According to RPBE, diffusion of the interstitial Cu along the Σ3 (111)[1-10] symmetric tilt grain boundary in rock-salt TiN (remark: not checked against measurements) has a ΔEm ([11̄0]) of 0.58 eV, a ΔEm ([112̄]) of 0.58 eV, a lowest activation energy for migration along the boundary minus that in the bulk of -0.50 eV and a migration barrier in the easiest direction minus the bulk's, plus the segregation energy of -0.63 eV. At the B3LYP-D4/C-PCM level, TS2 for Zr–O cleavage in Zr(OH)₃-OZr(OH)₃ (ZrO₂ cluster model) by F⁻ in water (4 further explicit waters, etchant at 1 mol/L, a path on which the metal first binds the new group; at this point: Zr-O breaks) shows a length of the Zr–O bond to the leaving group of 2.972 Å and a magnitude of the unstable-mode frequency of 58 cm^-1. At the DFT-r2SCAN level, an Ag atom dissolved interstitially in amorphous Si₄O₅N₂ (charge +1, Fermi level at mid-gap, mean over cells' lowest sites) (remark: not checked against measurements; a learned potential made the glass) shows a solution energy referenced to bulk Ag of 1.78 eV and a solution energy relative to an isolated Ag atom of -1.09 eV. According to transition-state theory on HSE06-D3(BJ)//r2SCAN+rVV10, the reaction OH* + EtOH → OEt* + H2O (surface group's replacement) on α-cristobalite SiO₂(101) at a hydroxyl coverage of 4.9 nm⁻² (one OH per silanol Si) (1.63 nm² cell) (remark: not checked against measurements) has a base-10 logarithm of the forward reaction rate constant (s⁻¹) from the adsorbed complex at 300 °C of -0.5 and a base-10 logarithm of the forward reaction rate constant (s⁻¹) from the adsorbed complex at 400 °C of 1.4. At the HSE06 (relaxed in HSE06) level, an extra H₂O molecule, whole or dissociated into two OH groups, in amorphous In-Zn oxide (In:Zn = 2:1) (remark: a learned potential made the glass; not checked against measurements, and a related check on crystals missed) shows a std. dev. over void-side sites of the hydroxyl-pair minus whole-molecule energy of 0.40 eV. At the HSE06-D3(BJ)//r2SCAN+rVV10 level, the etch step *AsH2 + *AsH → *As + AsH3(g) (AsH3 forming from AsH2 and a neighbouring AsH; once the site has reacted with 3 HBr) on (110) face of GaAs with no preadsorbed species (1.35 nm² cell) (remark: not checked against measurements; a better way to the gas may need less; the initial surface may have a lower form) shows an overall activation barrier including desorption (largest uphill energy difference from any state to a later one) of 1.59 eV. According to DFT-HSE06, the Y-Ge pair (Y_Al–Ge_Al) in alpha-Al₂O₃ (charge 0, spin 1/2, about C3 symmetry, nucleus: O with 4 Al at 1.83 to 1.99 Å, 4.19 Å from the atom with the most spin, mean of 3 alike) (remark: this charge is never the stable one) has a smallest-magnitude principal value of the ¹⁷O hyperfine tensor of -4.61 MHz, a ¹⁷O A-tensor eigenvalue of intermediate magnitude of -4.67 MHz, a principal component of A(¹⁷O) with the largest absolute value of -6.89 MHz and a core correction A1c to the ¹⁷O Fermi-contact hyperfine coupling of 0.43 MHz. According to rev-vdW-DF2 on r2SCAN+rVV10 geometries, the reaction Si-O + NH3 → Si-NH2 + H-O of one molecule with one Si-O bond in amorphous phase of Y₂Si₂O₇ (at one 1.61 Å bond picked for a low transition state, with the attacked Si bonded to 4 O, and the leaving O to 1 Si and 2 Y at angles of 120° and 130° to the bond) (remark: barely checked against measurements; a learned potential made the glass; other bonds change too; probably about 0.2 eV too low, to judge by coupled cluster on molecules; the search is unsure in glasses with a metal; includes the molecule's move from another atom, where it may react more easily; the attacked bond doesn't fully break; a higher saddle may lie on the way) has a reaction barrier measured from the molecule's most stable state beside the bond of 1.38 eV.